single W atom adsorbed on the Pt(111) surface at 1/4 ML C coverage by r²SCAN+rVV10 (remark: the program warned about an electronic state; the added element's arrangement is assumed) → closest C separation at the energetically most favourable adsorption site 1.95 angstrom, perpendicular height over the clean surface's highest atom, in the most favorable site 0.87 angstrom, net Bader charge at the lowest-energy adsorption site 1.42 e, adatom spin moment magnitude (Hirshfeld) at the preferred adsorption site 0.00 μ_B